Computed values

## amorphous Al2O3 on amorphous InGa3Zn2O8, O atom (bonded to 3 Al at 1.74 to 1.99 Å; 2.5 Å from the defect's centre; 5.3 Å into the amorphous Al2O3 from the interface) at an O vacancy (charge +2; 5.2 Å into the amorphous Al2O3 from the interface) in a stack
PBEsol ΔSCF on HSE06 geometries results
remark: atoms' shifts narrowly missed their lab check; one small model of the interface
change in the same atom's O 1s binding energy on introducing the defect: 0.89 eV
initial-state contribution to the O 1s core-level shift relative to the same atom without the defect: 1.07 eV
final-state term of ΔEB(O 1s) relative to the same atom in the defect-free model: -0.18 eV

## gas-phase dissociation SnMeI3 → SnI3 + CH3
CCSD(T)//ωB97X-D3(BJ) results
remark: not checked against measurements
bond dissociation energy (BDE) at 0 K: 2.65 eV